pristine Ru(0001), reaction Ru(dmbd)(CO)3 → Ru(dmbd)(CO)2* + CO* (Ru(dmbd)(CO)3 = tricarbonyl(2,3-dimethylbutadiene)ruthenium) at a full inhibitor layer of trimethoxy(propyl)silane (bound by Si(nPr)(OMe)3 → SiC6H15O3* + ½ H2; 1.9 per nm²), less one molecule per cell,, 1.57 nm² cell, gas at 10 Pa | transition-state theory on rev-vdW-DF2//r²SCAN+rVV10 (remark: not checked against measurements; from a constrained structure, not a true saddle; with estimated vibrations) | lg(k_rev/s⁻¹), T = 250 °C 10.8 | log10 of the reactive uptake coefficient at 250 °C 0.0